Simulation summary

corundum-type Mg<sub>4</sub>Ta<sub>2</sub>O<sub>9</sub>, +2.4% biaxial strain in the (11-20) plane
functional: r²SCAN
hole mass (harmonic mean over directions): 1.230 m_e
energy relative to the unstrained cell: 10.94 meV/atom
mean in-plane stress, positive in tension: 6.870 GPa

ZrTaSiGe (No. 25)
functional: PET-OMat-S (machine-learned potential)
shear modulus (Hill average): 40.74 GPa
Young's modulus (Hill average): 111.2 GPa
Poisson's ratio (Hill average): 0.364
longitudinal speed of sound in a polycrystal: 4.658 km/s
transverse speed of sound in a polycrystal: 2.152 km/s
elastic Debye temperature: 277.5 K

In<sub>4</sub>BrClI<sub>2</sub> (No. 8), at 0.5 GPa
functional: LDA
volume: 30 Å³ per atom

Cs<sub>2</sub>AgSbCl<sub>6</sub> (No. 123), at 6 GPa
functional: GGA-PBE
lattice constant a: 5.136 Å
lattice constant c: 10.34 Å
density: 4.311 g/cm³
mean distance to the nearest neighbour: 2.736 Å
mean distance from the Cl site to its 2 nearest neighbours: 2.574 Å

MnPtPd<sub>2</sub>Co<sub>4</sub> (No. 47)
functional: LDA (VWN)
density of states at the Fermi level: 1.319 states/eV per atom
spin polarisation near the Fermi level: -60.07 %
largest spin moment on one atom: 3.178 μB

Li<sub>2</sub>CdSrH<sub>6</sub> (No. 123)
functional: GGA-PBEsol
remark: without LO-TO splitting
highest zone-center phonon frequency: 1579 cm⁻¹

rutile-type CaCl<sub>2</sub>, at 1.5 GPa
functional: r²SCAN
lattice constant a: 6.317 Å
lattice constant c: 4.128 Å
density: 2.238 g/cm³
mean distance to the nearest neighbour: 2.701 Å
shortest distance from Cl to its first shell of neighbours: 2.701 Å
longest distance from Cl to its first shell of neighbours: 2.716 Å
observed: CaCl2 (C35, Pnnm) at ambient pressure: density 2.152 g/cm³

B2 MgRh
functional: MS2
density of states within about 0.2 eV of the Fermi level: 0.482 states/eV per atom
mean Fermi velocity: 7.600 10⁵ m/s

Sr<sub>2</sub>HfZrO<sub>6</sub> (No. 123), at 10 GPa
functional: GGA-PBEsol
volume: 13 Å³ per atom

TaNbMo2 (P2/m)
functional: GGA-PBE
density of states within about 0.2 eV of the Fermi level: 0.646 states/eV per atom
mean Fermi velocity: 6.304 10⁵ m/s

HfSn<sub>3</sub>S<sub>2</sub>Se<sub>6</sub> (No. 156), +1.6% biaxial strain in the (0001) plane
functional: HSE06@PBE
computed smallest direct gap: 1.585 eV

HfPtS<sub>4</sub>, ultrathin sheet, +1% biaxial strain in its plane
functional: GGA-PBEsol
ionization potential: 6.1 eV

Nb6PtAl (Pm-3)
functional: PET-OMat-S (machine-learned potential)
remark: without LO-TO splitting
highest zone-center phonon frequency: 281 cm⁻¹

GeBi<sub>2</sub>Sb<sub>2</sub>S<sub>7</sub> (No. 156)
functional: rev-vdW-DF2
volume: 24 Å³ per atom

In<sub>2</sub>GaAlSb<sub>4</sub> (No. 25), +3% uniaxial strain along [010], other dimensions held
functional: GGA-PBEsol
energy relative to the unstrained cell: 6.301 meV/atom
uniaxial stress, positive in tension: 2.212 GPa

LiMg<sub>14</sub>Hf (No. 38)
functional: r²SCAN
volume: 22 Å³ per atom